- Ag₃CoCl₈ in R3̄: PET-OMat, quasi-harmonic to first order (on a structure that the potential relaxed and DFT didn't) mean linear thermal expansion at 300 K by a learned potential 4.4 10⁻⁶/K, mean Grüneisen parameter at 300 K by a learned potential 0.09, thermal expansion along a at 300 K by a learned potential 19.7 10⁻⁶/K, thermal expansion along b at 300 K by a learned potential 19.7 10⁻⁶/K, thermal expansion along c at 300 K by a learned potential -26.2 10⁻⁶/K
- lithium tetrahydroberyllate in Fd3̄m: r2SCAN net magnetic moment 0.00 μB per atom
- MgNi2F9 in P1: r²SCAN+U volume 11.1 Å³ per atom
- rubidium ferrite in Ima2: r²SCAN+U density 4.22 g/cm³
- Mn₃Cu₃GeAs₂ in P6̄2m: r2SCAN largest atomic moment 3.99 μB, magnetisation 0.00 T, size of the spin polarisation at Fermi level 0.0 %, lead of parallel spins over the best other order -150 meV per magnetic atom
- Cs₃RhTl₄ in Cccm: r2SCAN formation energy -0.13 eV per atom
- TlSbO₄ in I4₁md: r²SCAN+rVV10 formation energy -1.24 eV per atom
- zircon gadolinium vanadate: r²SCAN+U density 5.48 g/cm³, energy above competing phases -216 meV/atom [measured: density = 5.48 g/cm³ (zircon, single crystal)]